## ZnCdBr4 (P2221)
PBEsol results
atomic volume: 31.9 A^3/atom

## CdBe3S2Te2 (Pm)
HSE06 results
remark: without LO-TO splitting
highest optical phonon frequency at Γ: 581 cm-1

## CsRb3Br3I (Amm2)
PBEsol results
m_e*: 0.36 mₑ

## RbNaLi2Te2 (P4mm)
PET-OMat-S (machine-learned potential) results
atomic volume: 31.1 A^3/atom

## YGaAl3N5 (Imm2), biaxial ε_∥ = +1.5%, (100) plane
PBEsol results
lowest zone-center optical phonon frequency (negative if imaginary): 83.17 cm-1
mean electronic dielectric constant ε_∞: 5.748
static refractive index n(0) averaged over directions: 2.397

## Ta5WLi4 (Cmmm)
PBEsol results
formation energy per atom: 0.35 eV atom⁻¹

## Cd2SnSiAs4 (I-4)
r2SCAN+D3(BJ)-ATM results
formation energy per atom: -0.19 eV atom⁻¹

## LuAu5 (F-43m)
SevenNet-0 (machine-learned potential) results
isotropic aggregate V_P: 2.932 km s⁻¹
shear sound speed (polycrystalline): 0.999 km s⁻¹
Debye temperature derived from elastic moduli: 125.3 K

## Li2CdI4 (P-42m), biaxial ε_∥ = +1.2%, (001) plane
LDA results
remark: without LO-TO splitting
highest optical phonon frequency at Γ: 333 cm-1

## InGaAl2N4 (I-4), biaxial ε_∥ = -1.5%, (001) plane
PBEsol results
lowest zone-center optical phonon frequency (negative if imaginary): 172.2 cm-1

## CrCo4 (I4/m)
mBEEF results
remark: doubtful: it includes the strain energy of another functional's geometry
formation energy per atom: 0.04 eV atom⁻¹

## SrBaO4 (C2/m)
PBEsol results
low-frequency dielectric constant: 15.8